Computed values

LaSbO4 (I41/a, tetragonal) by MS-B86bl -> E_f -2.2 eV atom⁻¹
Ba3Al2WO9 (P-3m1, trigonal) by r²SCAN -> E_f -3.0 eV atom⁻¹